Calculated properties

With r²SCAN+rVV10, we obtain for the reaction GeCl2(g) → GeCl2* (addition to dangling bonds; the Ge atom bridges the two sites) at the two atoms of one dimer (bare Ge and bare Ge) on otherwise H-covered Si(001)-2×1 (2.36 nm² cell) (remark: one of the step's bonds has already formed) a zero-point correction to the adsorption energy before reaction of 0.03 eV. With r²SCAN+rVV10, we obtain for the etch step (*Si)SiI3 + H(g) → *Si• + SiHI3(g) (H• breaking the last Si-Si back bond) on Si(111) with one H on each top Si atom (cell area 1.15 nm²) a zero-point correction to the adsorption energy before reaction of 0.02 eV and a zero-point correction to the reaction energy (from the separated reactants to the separated products) of 0.20 eV. With r²SCAN+rVV10, we obtain for the reaction In(CH3)3(g) → In(CH3)2* + CH3* (dissociative adsorption; In(CH3)2 goes to the N atom and CH3 to the Al atom) at two bonded surface atoms (bare Al and bare N) on adsorbate-free AlN(11-20) (surface supercell of 1.07 nm²) a zero-point correction to the adsorption energy before reaction of 0.08 eV. With r²SCAN+rVV10, we obtain for the etch step CF4(g) → CF3 (on 1 O and 1 Ti) + F (on 1 Ti) (CF4 breaking its C-F bond) on bare anatase TiO2(001) (cell area 1.28 nm²) a zero-point correction to the adsorption energy before reaction of 0.02 eV and a zero-point correction to the reaction energy (from the separated reactants to the product) of 0.03 eV. Calculations on the etch step HCl(g) → Cl (on 1 Zr) + H (on 1 O) (HCl splitting its H-Cl bond, starting over Zr and O) on fluorinated monoclinic ZrO2(-111), with 18.0 F per nm² (1.33 nm² cell) with r²SCAN+rVV10 (remark: the surface is metastable, as it has a lower form) yield a zero-point correction to the adsorption energy before reaction of 0.05 eV and a zero-point correction to the reaction energy (from the separated reactants to the product) of 0.14 eV. Calculations on the reaction H(g) + H* → H2(g) (abstraction by a radical) at a surface Si atom on H-covered Si(001)-2×1, with one C atom just under the site (2.36 nm² cell) with r²SCAN+rVV10 yield a zero-point correction to the adsorption energy before reaction of 0.01 eV and a zero-point correction to the reaction energy (from the separated reactants to the separated products) of 0.05 eV. Calculations on the reaction O-H* + SiMe2(NMe2)2 → O-SiMe2(NMe2)* + HNMe2 (first ligand exchange) on OH-covered a-SiO2 with 4.1 OH nm⁻² (surface supercell of 1.45 nm²) with r²SCAN+rVV10 (remark: one patch of a glass that a learned potential made) yield a zero-point correction to the adsorption energy before reaction of 0.00 eV. With r²SCAN+rVV10, we obtain for the reaction Ga(CH3)3(g) → Ga(CH3)2* + CH3* (dissociative adsorption; Ga(CH3)2 goes to the P atom and CH3 to the Ga atom) at two bonded surface atoms (bare Ga and bare P) on clean GaP(110) (1.25 nm² cell) a zero-point correction to the adsorption energy before reaction of 0.04 eV and a zero-point correction to the reaction energy (from the separated reactants to the product) of 0.05 eV.